formula, symmetry, case, functional, remark, result
intermetallic Ti2Pt, I4/mmm, -, LDA, without LO-TO splitting, highest optical phonon frequency at Γ 333 cm⁻¹
Sc3BiSeTe5, Cm, +1% biaxial strain in the (100) plane, rVV10, without LO-TO splitting, highest optical phonon frequency at Γ 237 cm⁻¹
barium lanthanum zirconium oxide BaLaZr2O6, P4/mmm, -, MACE-MPA-0 (machine-learned potential), -, minimum optical phonon frequency ω_min at the Γ point (imaginary modes negative) -113.8 cm⁻¹
vanadium silver silicide VAgSi2, P4/mmm, -, r2SCAN, -, formation energy from the elements 0.12 eV/atom